Q: What does optB88-vdW//rev-vdW-DF2 give for the reaction Ir(C2H4)2(Cp)* + O* → Ir(C2H4)2* + cyclo[CH(O)CHCHCHCH]* on Ir(211) (remark: the same calculation in rev-vdW-DF2 missed its lab check; only an estimate, as no saddle converged)?
A: The energy barrier measured from the isolated adsorbed reactants is 1.07 eV.

Q: What does DFT (r2SCAN) give for an In atom (bonded to 6 O; 3.56 Å from the defect) at interstitial H (charge -1; as H on metal; nearest metals In at 1.8 Å, Zn at 1.8 Å, In at 3.0 Å, Zn at 3.1 Å and Zn at 3.2 Å) in amorphous mixed oxide of indium, gallium and zinc in the atomic proportions 2:1:2 (remark: not checked against measurements; a learned potential made the glass; usually not the lowest form at this charge; without the cell's charged background, about 0.2 eV higher per unit of positive charge; with the core hole its sign may differ)?
A: The initial-state contribution to the In 1s binding energy shift from the average over In atoms in the defect-free film is -0.36 eV and the initial-state In 1s core-level shift (CLS) from the same atom's binding energy in the pristine structure is -0.19 eV.

Task: estimate the DFT (r2SCAN) result for Y/Ce co-doped o-HfO2 (nonpolar Pbcn, 6.25 cation% Y, 3.12 cation% Ce, 1.56% of O sites vacant for charge compensation) (fully relaxed, single Hf29Y2CeO63 SQS) (remark: not checked against measurements).
Answer: ΔE relative to the polar Pca2_1 phase 53.3 meV per formula unit

Task: estimate the harmonic transition-state theory on RPBE//rev-vdW-DF2 result for the dissociation of adsorbed HCOOH into adsorbed COOH and H on O-precovered Mo(110) (6.2 O atoms per nm²) (slab cell with a surface area of 1.12 nm²) (remark: the barrier may be too high, as the path starts above the reactants' lowest state; the layer rearranges into a higher form than its reference, and a lower one may exist).
Answer: log10 kb (s⁻¹ per site, unit coverages) at 300 °C 5.6

Q: What does r2SCAN + T-matrix and Boltzmann transport give for ruthenium at a substitutional site in elemental silicon-I (neutral defects at 1e20 cm⁻³) (remark: this method missed its lab check)?
A: The lattice thermal conductivity κL at room temperature in the mass-only approximation for defect scattering is 84.3 W/mK and the lattice thermal conductivity at room temperature with defect scattering from force-constant changes only is 133 W/mK.

Q: What does r2SCAN ΔSCF on r2SCAN+rVV10 geometries give for a C atom (bonded to H and 2 C; C-C 1.38 to 1.43 Å; one of 4 alike) of intact adsorbed MgCp2 on amorphous Al2O3 with 7.2 OH per nm² (coverage 0.90 per nm²) (remark: not checked against measurements; one small patch, and a learned potential made the glass; the surface is metastable, as it has a lower form; partly dissociated, with a bond stretched by over 18%; a bond of the surface opens)?
A: The C 1s binding energy shift relative to C bonded to H, 2 C and Mg in gas-phase MgCp2 is -1.62 eV, the initial-state part of the C 1s shift (relative to C bonded to H, 2 C and Mg in gaseous MgCp2) is -0.71 eV and the final-state (screening) part of the C 1s shift (relative to C bonded to H, 2 C and Mg in gaseous MgCp2) is -0.91 eV.

Q: What does PBE0-D3(BJ)//ωB97X-D3(BJ) give for the gas-phase dissociative ionization e⁻ + Pd(allyl)(OH) → Pd(OH)⁺ + allyl + 2 e⁻ (remark: not checked against measurements)?
A: The 0 K thermochemical threshold energy is 11.52 eV.

Q: What does DFT-PBEsol give for the band of the skeletal bend at Mo bonded to five C and O (mixed with the skeletal bend at C bonded to Mo and O; skeletal bend at O bonded to C and Hf; the 2nd highest in wavenumber of 3 such; 2 modes per cell) at the reacting site after the step Mo(CO)6 → Mo(CO)5* + CO on (-111) facet of monoclinic HfO2 hydroxylated to 2.3 terminal and 2.3 bridging OH sites per nm² (1.3 nm² per periodic cell) (remark: not checked against measurements; the product may have lower forms; rough, from few k-points)?
A: The total in-plane IR intensity per cell (both components added) is 110 km/mol.

Task: estimate the r2SCAN on r2SCAN+rVV10 geometries result for the reaction Al-O + NH3 → Al-NH2 + H-O of one molecule with one Al-O bond in Zr2Al2O7 (amorphous) (at one 1.83 Å bond of the attacked AlO5 unit, selected for low transition-state energy, the leaving O bound to 2 Al and 1 Zr at 111° and 127° from the bond) (remark: the same calculation in r2SCAN+rVV10 missed its lab check on reaction energies; a learned potential made the glass; other bonds change too; the search is unsure in glasses with a metal; the attacked bond doesn't fully break).
Answer: reaction energy ΔE referenced to the isolated molecule and the bare glass, negative if favorable 0.79 eV

Q: What does DFT (r2SCAN) give for wurtzite Al0.75Sc0.25N with Si on 2.08% of the cation sites and C on 2.08% of the anion sites (stress-free, one quasi-random Al35Sc12SiCN47 cell, single domain) (remark: not checked against measurements)?
A: The elastic constant C11 is 332 GPa, the elastic constant C12 is 147 GPa, the elastic constant C13 is 126 GPa, the elastic constant C33 is 248 GPa and the elastic constant C44 is 107 GPa.

Q: What does DFT (LDA) give for an anatase TiO2 supercell of 16 formula units with 2 Ti replaced by La and 1 O vacancy (lowest arrangement found, stress-free, space group Pm, the ideal anatase cell's axes a ≤ b, single domain at 0 K and fixed strain) (remark: the same calculation in r2SCAN+rVV10 missed its lab check; the anatase cell is partly reconstructed; functionals give different space groups; the cell is polar, so this may be a frozen ferroelectric's response)?
A: The isotropic average of the static dielectric tensor is 49.8, the static dielectric constant along a is 88.3, the static dielectric constant along b is 37.1 and the static εr along c is 23.9.

Q: What does r2SCAN+rVV10 give for the reaction O-H* + Ru(acac)2(CO)2 → O-Ru(acac)(CO)2* + Hacac (Ru(acac)2(CO)2 = bis(acetylacetonato)dicarbonylruthenium) at a full inhibitor layer of acetic acid (bound by AcOH + OH* → C2H3O2* + H2O; 3.4 per nm²), less one molecule per cell, on OH-terminated amorphous SiO2 (4.1 OH nm⁻²) (in-plane cell area 1.45 nm²) (remark: one patch of a glass that a learned potential made; the slab has a lower form)?
A: The reacting H-O distance at the transition state (shorter of two) is 1.01 Å, the larger reactive H-O separation at the transition state is 1.45 Å, the shortest reacting Ru–O bond distance in the transition-state structure, of 3 is 2.10 Å and the TS Ru–O distance (reacting, longest of 3) is 2.82 Å.